Relaxed structures from a DFT study of interstitial O near the interface of HfO2/SiO2 on Si(001)

They can include metastable forms and reference structures, such as a clean host or a free molecule. Learned potentials proposed many of the starting structures, and made any amorphous part.

A periodic cell (H8Hf66O261Si244, charge -2), relaxed in HSE06:
579
Lattice="10.8885 10.8885 0 -10.8885 10.8885 0 1.0762 -0.3654 37.9438" pbc="T T T"
O -2.56 8.114 0.223
Si -1.413 9.263 0.246
O -8.024 13.61 0.183
O 2.862 13.615 0.176
O -2.561 18.997 0.233
Si 2.025 7.057 0.341
Si -6.846 14.733 0.288
Si 4.043 14.734 0.277
Si -1.415 20.145 0.269
Si 1.606 1.72 0.429
Si -6.776 9.387 0.433
Si 4.123 9.4 0.434
Si 1.605 12.611 0.419
Si 2.013 17.933 0.374
Si -3.679 6.971 0.485
Si -3.682 17.855 0.492
Si -1.703 3.566 0.622
Si -3.377 12.676 0.576
Si 7.515 12.674 0.571
Si -1.705 14.455 0.62
Si 0.256 8.141 1.526
Si -8.052 10.937 1.631
Si 2.838 10.944 1.628
Si 0.252 19.026 1.55
Si 3.029 5.462 1.702
Si -5.245 8.187 1.746
Si 5.643 8.189 1.749
Si -2.395 10.897 1.709
Si 8.491 10.898 1.716
Si -5.209 13.663 1.663
Si 5.681 13.664 1.654
Si 3.037 16.342 1.715
Si -2.575 5.382 1.795
Si -2.576 16.268 1.8
Si 0.108 2.755 1.86
Si 0.108 13.643 1.855
Si -1.093 6.792 2.982
Si -9.356 9.526 3
Si 1.532 9.526 2.989
Si -3.847 9.567 3.041
Si 7.041 9.567 3.047
Si -6.61 12.263 2.981
Si 4.279 12.268 2.98
Si -1.098 17.675 2.994
Si 1.567 4.159 3.059
Si -6.541 6.795 3.123
Si 4.342 6.796 3.118
Si 1.566 15.042 3.064
Si -1.101 1.286 3.193
Si -3.96 4.104 3.153
Si -1.101 12.174 3.188
Si -3.96 14.991 3.158
Si -2.537 2.704 4.431
Si 0.216 5.485 4.43
Si -7.973 8.184 4.383
Si -2.477 8.159 4.361
Si 2.913 8.185 4.378
Si -5.253 10.909 4.38
Si 5.634 10.911 4.381
Si -7.958 13.627 4.372
Si -2.537 13.59 4.432
Si 2.932 13.625 4.376
Si 0.216 16.37 4.436
Si -2.48 19.046 4.368
Si -5.242 5.461 4.531
Si -10.629 10.829 4.493
Si 0.26 10.827 4.487
Si -5.247 16.351 4.529
Si -1.154 4.088 5.763
Si 4.252 4.078 5.797
Si -3.828 6.831 5.795
Si 1.568 6.84 5.771
Si -6.601 9.539 5.755
Si -1.151 9.491 5.788
Si 4.286 9.538 5.752
Si -3.906 12.248 5.774
Si 6.984 12.248 5.774
Si -9.281 12.257 5.779
Si 1.606 12.253 5.779
Si -1.156 14.974 5.766
Si 4.253 14.968 5.799
Si -3.833 17.718 5.796
Si 1.568 17.729 5.775
Si -1.15 20.38 5.792
Si 0.213 2.723 7.123
Si 2.908 5.467 7.127
Si -5.226 8.186 7.128
Si 5.659 8.184 7.128
Si -2.526 10.88 7.104
Si 8.363 10.88 7.107
Si -5.254 13.612 7.133
Si 0.21 13.609 7.123
Si 5.637 13.612 7.133
Si 2.909 16.358 7.131
Si -2.495 5.443 7.154
Si 0.206 8.151 7.156
Si -7.937 10.903 7.152
Si 2.951 10.899 7.151
Si -2.499 16.33 7.156
Si 0.207 19.042 7.161
Si -1.173 1.357 8.466
Si -3.889 4.078 8.488
Si 1.559 4.11 8.48
Si -6.596 6.81 8.483
Si -1.145 6.8 8.527
Si 4.291 6.804 8.482
Si -9.318 9.528 8.492
Si -3.864 9.545 8.492
Si 1.569 9.523 8.488
Si 7.024 9.541 8.491
Si -1.177 12.245 8.467
Si -6.578 12.264 8.518
Si 4.312 12.261 8.513
Si -3.894 14.965 8.49
Si 1.555 14.998 8.478
Si -1.149 17.689 8.527
Si 2.947 2.78 9.832
Si -5.243 5.442 9.849
Si 2.948 8.174 9.849
Si 0.164 10.861 9.817
Si 11.055 10.866 9.823
Si -2.549 13.588 9.847
Si 8.346 13.59 9.845
Si 2.947 13.666 9.821
Si 0.208 5.434 9.877
Si 5.641 5.439 9.854
Si -7.938 8.182 9.854
Si -2.524 8.174 9.863
Si 8.361 8.171 9.868
Si -5.199 10.908 9.863
Si 5.69 10.904 9.859
Si 0.203 16.323 9.875
Si 1.556 1.379 11.072
Si 1.557 12.261 11.058
Si -1.206 4.076 11.187
Si -3.903 6.817 11.202
Si 1.581 6.814 11.208
Si 6.98 6.811 11.209
Si -6.538 9.537 11.198
Si 4.35 9.527 11.188
Si -1.213 14.967 11.185
Si 1.578 17.704 11.202
Si 4.308 4.1 11.267
Si -1.188 9.532 11.252
Si 9.699 9.534 11.252
Si -3.872 12.242 11.284
Si 7.022 12.239 11.274
Si 4.308 14.988 11.251
Si 0.165 2.648 12.435
Si -7.926 10.98 12.406
Si 2.962 10.969 12.388
Si 0.164 13.533 12.414
Si -2.554 5.463 12.552
Si 2.957 5.513 12.602
Si -5.207 8.176 12.621
Si 0.214 8.167 12.565
Si 5.673 8.173 12.624
Si 5.665 13.612 12.636
Si -2.563 16.344 12.563
Si 2.958 16.398 12.585
Si 0.211 19.054 12.563
Si -2.567 10.838 12.687
Si 8.324 10.842 12.687
Si -5.225 13.613 12.66
Si 1.519 4.046 13.707
Si -9.231 9.597 13.727
Si 1.661 9.599 13.727
Si 1.521 14.925 13.681
Si -1.163 6.81 13.915
Si -6.627 12.212 13.949
Si -1.11 12.201 13.907
Si 4.27 12.199 13.915
Si 9.772 12.201 13.926
Si -1.17 17.697 13.912
Si -6.641 6.913 14.025
Si 4.244 6.92 14.044
Si -3.892 15.012 14.02
Si 6.998 15.014 13.986
Si -3.888 9.467 14.148
Si 6.996 9.47 14.139
Si 2.607 13.405 15.048
Si 0.038 16.061 15.045
Si 2.591 2.532 15.091
Si 0.027 5.175 15.071
Si 0.55 11.062 15.147
Si 0.55 0.165 15.159
Si -2.196 2.971 15.159
Si -7.616 8.761 15.193
Si 3.269 8.778 15.208
Si -5.8 10.392 15.221
Si 5.091 10.4 15.217
Si -2.176 13.846 15.165
Si -5.049 5.753 15.296
Si 5.833 5.763 15.327
Si -2.648 7.823 15.461
Si 8.232 7.835 15.455
O 1.543 1.384 15.575
O -1.079 4.08 15.628
O 1.552 12.276 15.568
O -1.056 14.96 15.626
O -3.839 6.751 15.737
O 7.049 6.76 15.759
H 0.829 16.683 16.125
H 0.788 5.784 16.182
O 2.933 3.353 16.442
O 3.016 14.227 16.38
O 0.308 10.239 16.541
O -2.731 13.072 16.485
O 8.09 13.118 16.47
H -5.52 10.802 16.626
H 5.375 10.83 16.614
O 0.337 21.121 16.558
O 5.086 5.407 16.725
O 2.486 8.662 16.669
O 5.105 16.269 16.692
O 2.491 19.504 16.651
O -1.967 8.047 16.936
O -1.967 18.989 16.921
Si 1.278 9.363 17.529
Si 1.31 20.228 17.527
O -4.445 14.431 17.832
Si 2.551 14.279 17.933
O 6.434 14.449 17.942
O -0.858 16.809 17.945
Si 2.521 3.382 18.014
Si -3.056 13.613 17.981
Si 7.814 13.603 17.995
O 1.033 14.876 18.048
Si 5.285 4.63 18.128
O -0.859 5.902 18.084
Si 5.276 15.554 18.128
O 1.024 3.999 18.218
Si -1.103 7.493 18.215
O 0.336 8.237 18.195
Si -1.099 18.394 18.176
O 0.346 19.124 18.198
O -1.699 14.386 18.444
O -1.706 3.454 18.461
O 2.635 12.792 18.523
O 3.804 4.181 18.636
O -8.282 12.772 18.579
O 3.78 15.115 18.601
Si -0.418 15.395 18.628
O -8.849 10.223 18.661
O 1.951 10.272 18.676
Si -0.458 4.476 18.786
O 7.415 12.325 18.861
O -3.459 12.409 18.943
O 5.924 5.529 19.303
O -5.023 5.634 19.276
Si -8.831 11.599 19.534
Si 2.05 11.665 19.511
O -1.892 7.807 19.611
O -1.881 18.624 19.591
O 0.53 1.093 19.895
O 6.595 10.046 19.922
O -4.259 10.108 19.943
O 0.542 12.164 19.868
Si 7.487 11.391 20.169
Si -3.383 11.454 20.236
O -0.214 15.631 20.192
O 9.072 11.054 20.327
O -0.363 4.646 20.36
O -1.787 11.167 20.41
Si -4.572 5.255 20.797
O 2.929 11.521 20.841
Si -4.538 16.064 20.834
O -7.97 11.483 20.88
O -3.161 4.548 21.025
Si 10.304 11.813 21.027
Si -0.527 11.937 21.036
O -3.101 15.394 21.086
Si -1.714 7.995 21.22
Si -1.68 18.864 21.194
Hf -4.928 8.842 21.289
Hf 5.998 8.802 21.316
O 5.226 15.093 21.406
O -4.549 6.729 21.485
O 6.355 6.652 21.51
O 7.075 12.119 21.532
O -5.653 15.054 21.468
O -0.473 19.77 21.542
O -0.54 8.942 21.609
O -3.837 12.13 21.616
O 3.241 5.796 21.689
O 3.236 16.697 21.658
O -0.906 2.326 21.796
O 4.141 8.265 21.825
Hf -1.206 15.368 21.829
O -6.774 8.277 21.855
O -0.885 13.318 21.87
Hf -1.418 4.309 21.988
O -1.655 6.586 22.046
O 7.875 8.548 22.007
O -3.056 8.624 22.016
O -1.6 17.448 22.036
O 2.794 3.198 22.195
Si 3.851 4.403 22.24
O 1.556 7.736 22.154
O 2.813 14.092 22.16
Si 3.856 15.305 22.192
O 1.53 18.583 22.204
O 0.121 11.189 22.315
Si 3.024 7.238 22.372
O 10.801 11.078 22.383
Si 3.003 18.116 22.376
O 5.548 10.239 22.625
O -5.483 10.296 22.57
Hf -7.854 11.965 22.804
Hf 3.121 11.984 22.773
Hf 0.711 9.288 23.103
O 0.361 15.715 23.138
O 0.238 4.797 23.179
O 2.614 10.002 23.23
Hf 0.665 20.135 23.162
Hf -3.331 6.794 23.35
O -8.326 9.982 23.252
Hf -3.315 17.552 23.33
Hf -4.35 11.793 23.508
Hf 6.738 11.812 23.466
O 4.858 12.813 23.529
O 1.411 1.818 23.599
O -6.058 12.857 23.57
O 8.348 13.562 23.62
O 1.543 12.754 23.69
O -4.499 5.156 23.756
O 3.815 15.534 23.843
O -4.441 15.93 23.832
O 3.79 4.628 23.882
Hf -0.478 12.474 23.938
O -2.052 15.759 23.936
Hf -0.727 1.45 23.96
O -2.125 5.15 24.006
O 3.361 7.266 24.04
O 5.886 7.656 24.048
O -2.511 12.91 23.992
O 3.348 18.141 24.046
Hf 1.711 3.805 24.125
O -5.043 7.725 24.055
Hf -6.483 9.263 24.123
Hf 4.447 9.272 24.156
Hf 1.828 14.754 24.16
O 8.417 11.207 24.484
Hf -0.464 6.159 24.69
O 0.596 7.924 24.653
O -0.253 10.664 24.725
Hf -0.471 16.919 24.75
O 0.559 18.722 24.703
O -2.154 7.63 24.787
O 10.978 10.62 24.79
O -2.152 18.296 24.784
O -4.7 10.233 24.888
Hf 5.023 5.961 24.985
O 6.002 10.277 25.041
Hf -3.414 14.535 25.027
Hf 7.431 14.723 24.982
Hf 5 16.895 24.975
O -7.229 11.253 25.069
O 3.594 11.291 25.054
O 0.047 2.997 25.25
O 0.088 13.996 25.25
O 1.34 5.532 25.411
O 6.611 12.77 25.409
O -4.348 12.629 25.506
O 1.386 16.39 25.451
Hf 4.54 13.134 25.621
Hf -6.395 13.14 25.674
O 2.647 3.02 25.835
O 2.692 13.942 25.857
O -5.34 14.933 25.944
O 5.515 15.008 25.936
Hf 2.151 7.369 26.005
O -7.165 8.803 26.025
O 3.684 8.827 26.042
Hf 2.152 18.219 26.036
O -4.164 6.313 26.281
O 6.698 6.293 26.337
Hf 7.344 10.79 26.342
O 3.73 6.066 26.498
O 8.927 9.559 26.494
O -2.29 9.841 26.528
O 3.753 16.972 26.529
O -1.114 6.071 26.571
O -1.068 16.874 26.634
Hf -4.068 10.711 26.737
Hf 8.361 7.576 26.816
Hf -2.592 7.659 26.767
Hf 10.692 10.442 26.756
Hf -0.356 10.474 26.777
O -2.931 3.819 26.915
O 1.268 9.167 26.88
Hf -7.809 10.493 26.949
Hf 3.041 10.572 26.898
O 1.429 11.705 26.876
O -2.924 14.67 26.924
O 1.359 20 26.94
O 1.546 0.827 26.992
O 9.886 12.298 27.012
O -0.973 12.389 27.033
Hf 0.918 2.744 27.123
Hf 0.94 13.644 27.135
O -6.186 11.848 27.336
O 4.502 12.043 27.353
O 6.749 8.96 27.489
O -4.398 8.892 27.555
Hf -4.384 4.965 27.881
Hf -4.379 15.871 27.912
O -0.926 7.983 28.008
O 7.226 12.04 27.998
O 1.921 6.934 28.056
O 1.931 17.769 28.087
O -0.863 18.735 28.142
O -0.53 3.927 28.162
O -3.64 12.076 28.177
O -0.496 14.809 28.222
O 2.231 3.834 28.284
Hf 8.827 13.394 28.313
O 2.24 14.691 28.326
Hf -2.018 13.418 28.374
Hf 3.389 5.529 28.481
O -2.862 6.205 28.545
O -5.99 14.648 28.513
O 4.899 14.676 28.508
Hf 3.406 16.362 28.503
O -2.845 17.049 28.584
Hf -0.935 5.888 28.688
O -5.669 6.478 28.843
O 5.216 6.514 28.79
Hf -0.902 16.744 28.806
O -8.045 9.704 28.91
O 2.756 9.759 28.875
O 10.685 10.311 28.878
O -0.282 10.366 28.866
Hf 0.825 8.552 28.954
Hf 0.863 19.376 29.02
Hf 5.567 12.759 29.081
Hf 5.852 8.491 29.23
Hf -5.296 12.818 29.197
O 0.894 1.923 29.391
Hf -5.121 8.392 29.386
O 0.918 12.78 29.388
O 7.269 14.332 29.37
O -3.599 14.37 29.426
O 5.393 10.561 29.557
O -5.471 10.553 29.672
O -7.17 12.435 29.889
O 3.74 12.43 29.932
O 0.154 6.961 30.088
Hf 2.354 3.017 30.164
O 9.216 12.731 30.211
Hf 2.364 13.877 30.203
O 0.243 17.789 30.192
O 7.391 8.305 30.328
O -1.636 12.774 30.274
O 2.884 5.145 30.359
O -3.505 8.259 30.368
O 2.906 16.017 30.392
Hf -7.261 10.411 30.55
Hf 3.619 10.397 30.501
Hf 0.001 11.395 30.577
Hf 10.884 11.388 30.554
O -1.349 4.615 30.774
O -1.333 15.538 30.801
O -6.43 8.537 30.941
O 4.5 8.563 30.858
O 0.89 9.379 30.873
O 0.918 20.244 30.916
O 5.861 13.369 31.222
O -5.027 13.382 31.256
Hf 7.904 14.113 31.341
Hf -2.954 14.125 31.395
O 1.948 0.839 31.611
O 1.941 11.748 31.614
O 1.085 3.706 31.664
O 1.084 14.599 31.685
Si -3.166 8.427 31.933
Si 7.719 8.448 31.895
O 3.526 3.421 32.04
Si -0.297 4.492 31.977
Si -0.286 15.393 32.009
O -3.806 4.916 32.079
Hf 0.276 7.869 32.101
O 3.525 14.288 32.072
O -3.789 15.81 32.104
Hf 0.279 18.752 32.145
O 2.421 7.233 32.204
O -1.709 7.865 32.191
O -1.713 18.769 32.169
O -3.416 9.964 32.344
O 7.469 9.981 32.326
O -1.002 11.006 32.29
O 9.89 11.007 32.27
O 2.421 18.112 32.28
Hf 2.522 5.21 32.429
Si -6.064 13.503 32.507
Si 4.845 13.481 32.487
Hf 2.536 16.084 32.459
O 0.362 5.826 32.598
O 7.841 12.628 32.646
O 6.532 7.604 32.715
O 3.214 9.847 32.683
O -7.664 9.851 32.743
O -3.066 12.611 32.666
O 0.361 16.705 32.678
O -4.353 7.591 32.755
O 4.759 5.969 32.924
Hf 4.097 7.975 32.867
Si -2.466 11.149 32.936
Si 8.426 11.161 32.918
O -6.655 12.033 32.89
O 4.254 12.014 32.891
Hf -6.81 7.967 32.963
Si -8.157 11.368 33.003
Si 2.748 11.365 32.986
O 4.756 16.852 32.962
O -1.051 3.594 33.127
Si -4.484 5.942 33.084
Si 6.403 5.965 33.077
O -1.077 14.47 33.12
O 5.441 14.183 33.843
O 0.308 8.713 33.913
O -5.467 14.2 33.858
O 0.305 19.609 33.952
O 1.917 0.793 34.328
O 1.936 11.668 34.318
O 2.462 5.238 34.399
O 2.47 16.103 34.434
O -3.668 5.839 34.501
O 8.289 10.973 34.547
O -3.688 16.764 34.506
O -2.607 10.959 34.565
Si -0.87 3.444 34.767
O 3.463 7.655 34.764
Si -0.881 14.323 34.766
O 3.449 18.523 34.842
O 0.647 2.893 35.15
O 0.641 13.769 35.13
O -1.236 4.908 35.339
O -1.597 7.454 35.26
Si -0.106 8.14 35.345
O -2.065 13.388 35.306
O 8.829 13.399 35.302
O -1.258 15.79 35.325
O -1.605 18.344 35.277
O 3.499 2.519 35.372
Si 2.497 6.503 35.395
O 3.504 13.404 35.361
Si -5.768 13.675 35.378
Si 5.127 13.672 35.364
Si 2.474 17.358 35.44
Si -0.112 19.022 35.374
Si 1.969 1.945 35.469
Si -2.385 6.059 35.476
O -4.671 12.464 35.527
O 6.227 12.464 35.531
Si 1.974 12.828 35.453
Si -2.398 16.951 35.479
Si -3.061 12.132 35.569
Si 7.838 12.138 35.561
O 0.993 7.023 35.731
O 0.969 17.883 35.753
O -0.081 9.217 36.603
O -5.445 14.67 36.636
O 5.441 14.671 36.625
O -0.074 20.098 36.629
O 1.887 1.234 36.928
O 2.924 5.931 36.868
O 1.887 12.127 36.918
O 2.888 16.787 36.914
O -3.028 6.015 36.973
O -3.031 16.894 36.98
O -2.747 11.671 37.081
O 8.16 11.669 37.07
H -0.133 3.632 37.246
H -5.056 9.595 37.167
H 5.853 9.614 37.176
H -0.142 14.523 37.242
O -6.79 7.895 37.919
O 4.11 7.914 37.908
